DFT results

[DFT-r2SCAN] ordered Hf0.75Zr0.25 [Cmmm, No. 65]: bulk resistivity at room temperature = 34 μΩ cm
[DFT-r2SCAN] Sc3Ir2Zn [P4/mmm]: bulk resistivity at room temperature = 13 μΩ cm
[DFT-PBEsol] BaMgAu2 [R-3m, No. 166]: bulk resistivity at room temperature = 17 μΩ cm
[DFT-PBEsol] Zn2CuAl [Cmmm, No. 65]: bulk resistivity at room temperature = 6 μΩ cm